DFT results

adsorbed H2 on Mo(111) by r2SCAN+rVV10//rev-vdW-DF2 (remark: the same calculation in rev-vdW-DF2 missed its lab check on binding energies) -> harmonic free energy of adsorption at 10 Pa (200 °C) 0.64 eV, harmonic free energy of adsorption at 10 Pa (300 °C) 0.83 eV, harmonic free energy of adsorption at 10 Pa (400 °C) 1.02 eV